Simulation summary

formula	symmetry	system	method	cell volume per atom [Å3/atom]
Zn<sub>4</sub>S<sub>3</sub>Te	R3m, rhombohedral	at p = 2 GPa	Stillinger-Weber (force field)	21.8